Task: estimate the HSE06 + SOC result for mobile holes (h⁺) in ferruccite (sodium fluoborate) (remark: The holes are so heavy that they may hop rather than move in bands, which the calculation assumes).
Answer: Seebeck coefficient at 300 K (doping 1e+18 per cm³) 824 μV/K, Seebeck coefficient at 300 K (doping 1e+19 per cm³) 625 μV/K, Seebeck coefficient at 300 K (doping 1e+20 per cm³) 428 μV/K and Seebeck coefficient at 300 K (doping 1e+21 per cm³) 235 μV/K

Task: estimate the r2SCAN meta-GGA result for Ti2ZnMgO6 (space group R3, rhombohedral).
Answer: highest phonon frequency 791 cm-1, highest longitudinal phonon frequency at gamma 791 cm-1, mean phonon frequency 382 cm-1, Debye temperature of the mean phonon frequency 733 K, widest phonon gap 6 cm-1 and zero point energy 71.1 meV/atom

Task: estimate the HSE06 + SOC result for conduction-band electrons in HgAg2SiTe2Se2 (space group C2, monoclinic).
Answer: Seebeck coefficient at 900 K (doping 1e+18 per cm³) -439 μV/K, Seebeck coefficient at 900 K (doping 1e+19 per cm³) -265 μV/K and Seebeck coefficient at 900 K (doping 1e+20 per cm³) -152 μV/K

Q: What does r2SCAN meta-GGA give for IrBa2O3 (space group Immm, orthorhombic)?
A: The resistivity rise at 300 K is 0.41 % per K, the resistivity at 77 K is 1.7 μΩ cm, the resistivity of 8nm wire along best of three axes at 300 K is 6.0 μΩ cm, the current weighted mean free path at 300 K is 21 nm, the Drude lifetime at 300 K is 44 fs and the electronic thermal conductivity by Wiedemann Franz at 300 K is 61 W/(m K).